{"compound": "TiRuBi2O8", "space_group": "Amm2, No. 38", "method": "r2SCAN", "theoretical band gap [eV]": 0.00}
{"compound": "NiPtBi3", "space_group": "P21/m, No. 11", "method": "LDA", "theoretical band gap [eV]": 0.00}
{"compound": "CoCu6Al(11-20) surface", "space_group": "R-3m, No. 166", "system": "10.1 Å slab", "method": "HISS", "theoretical band gap [eV]": 0.00}
{"compound": "Hg2Al5In3Sb8Te2", "space_group": "Pm", "method": "PBEsol", "theoretical band gap [eV]": 0.39}
{"compound": "LaPt(110) surface", "space_group": "Fm-3m, No. 225", "system": "4.2 Å slab", "method": "rev-vdW-DF2", "theoretical band gap [eV]": 0.00, "experiment": "bulk LaPt (Cmcm): band gap 0 eV (a metal, no gap)"}
{"compound": "AcHO2", "space_group": "P21, No. 4", "method": "MS2", "theoretical band gap [eV]": 3.77}
{"compound": "Si4Ge3Sn", "space_group": "Cm, No. 8", "method": "PBEsol", "theoretical band gap [eV]": 0.00}
{"compound": "BaBi3(111) surface", "space_group": "Pm-3m, No. 221", "system": "5.8 Å slab", "method": "HSE06", "theoretical band gap [eV]": 0.00}
{"compound": "ZrCoNiIn", "space_group": "F-43m, No. 216", "method": "HSE12s", "theoretical band gap [eV]": 0.00}
{"compound": "LaO2(010) surface", "space_group": "Immm, No. 71", "system": "13.2 Å slab", "method": "HSE12+SOC", "theoretical band gap [eV]": 5.17}
{"compound": "AgHg2AlSe4(100) surface", "space_group": "I-42m, No. 121", "system": "15.0 Å slab", "method": "HSE06", "theoretical band gap [eV]": 1.56}
{"compound": "Mg2Pt(101) surface", "space_group": "I4/mcm, No. 140", "system": "6.3 Å slab", "method": "HSE06", "theoretical band gap [eV]": 0.00}
{"compound": "Sc6ReO12", "space_group": "R-3", "system": "(10-11) surface, 11.7 Å film", "method": "HSE06", "theoretical band gap [eV]": 1.82}
{"compound": "MgPbSe2(100) surface", "space_group": "C2/m, No. 12", "system": "16.2 Å slab", "method": "r2SCAN", "theoretical band gap [eV]": 1.28}
{"compound": "Pb4SnS3Se2", "space_group": "Cm", "system": "(010) surface, 6.3 Å film", "method": "HSE06", "theoretical band gap [eV]": 1.01}
{"compound": "Ca2Ag3AuGe2S8", "space_group": "P2, No. 3", "method": "HSE06", "theoretical band gap [eV]": 1.69}